Calculated properties

We ran rev-vdW-DF2 on HCHO adsorbed on Mo(110) precovered with 4.5 N(CH3)2 per nm² (1.12 nm² cell) (remark: the layer rearranges into a higher form than its reference, and a lower one may exist) and found that its nearest-neighbour C_ads–Mo_surf distance is 2.18 Å, its nearest-neighbour O_ads–Mo_surf distance is 2.12 Å, its length of the C–H bond in the adsorbed state is 1.10 Å and its length of the C–O bond in the adsorbed state is 1.44 Å.